Task: estimate the r2SCAN meta-GGA result for Al2AsGaSb2 [Imm2].
Answer: hole mass (harmonic mean over directions) 0.163 m_e

Q: What does DFT (PBE) give for Sn2ZrTiO6 [Pmm2] (remark: doubtful)?
A: The hole mass (harmonic mean over directions) is 0.540 m_e.

Task: estimate the mBJ result for ordered Ge0.5Si0.5O2 [P2_1] (+1.6% strain along [001], no Poisson relaxation) (remark: doubtful).
Answer: hole mass (harmonic mean over directions) 3.711 m_e

Q: What does DFT-LDA give for ordered Ta1.5Nb0.5O5 [Pm] ((001)-plane biaxial strain: -1.6%)?
A: The hole mass (harmonic mean over directions) is 2.099 m_e and the mean in-plane stress, positive in tension is -7.050 GPa.

Q: What does optB88-vdW give for ordered Ge1.5Si1.5N4 [Pm]?
A: The hole mass (harmonic mean over directions) is 1.305 m_e.

Q: What does DFT-LDA give for O6Si2Ti [C222]?
A: The hole mass (harmonic mean over directions) is 2.056 m_e.

Q: What does AM05 give for Al2As2GaP [Cm]?
A: The hole mass (harmonic mean over directions) is 0.228 m_e.

Task: estimate the r2SCAN meta-GGA result for anhydrite (CaO4S) (-1.6% [100] uniaxial strain).
Answer: hole mass (harmonic mean over directions) 3.276 m_e, energy relative to the unstrained cell 1.757 meV/atom and uniaxial stress, positive in tension -2.361 GPa

Q: What does DFT (PBEsol) give for ordered In0.25Ga0.25Al0.5P [Cm]?
A: The hole mass (harmonic mean over directions) is 0.280 m_e.

Task: estimate the r2SCAN meta-GGA result for LaMgO4Y [I4mm] (4 GPa) (remark: doubtful).
Answer: hole mass (harmonic mean over directions) 1.718 m_e

Task: estimate the DFT (PBEsol) result for ordered MgS0.6Se0.4 [R3m].
Answer: hole mass (harmonic mean over directions) 0.702 m_e

Q: What does DFT (PBEsol) give for ordered Zr0.25Ti0.75O2 [Cm] (20 GPa)?
A: The hole mass (harmonic mean over directions) is 0.846 m_e.

Q: What does r2SCAN+rVV10+SOC give for SnZnTe2 [P-6m2]?
A: The hole mass (harmonic mean over directions) is 0.627 m_e.

Q: What does PBE+rVV10L give for AsO4P [Pnma] (-2.4% (001) biaxial strain, out-of-plane dimension fixed)?
A: The hole mass (harmonic mean over directions) is 2.861 m_e.

Task: estimate the DFT-LDA result for ordered Cd0.25Zn0.75O [Amm2] (remark: doubtful: the gap is so narrow that the bands may be inverted).
Answer: hole mass (harmonic mean over directions) 0.199 m_e

Task: estimate the revPBE result for GeN2OTi [Cm] ([001], [010] shear strain component = +1.5%).
Answer: hole mass (harmonic mean over directions) 1.532 m_e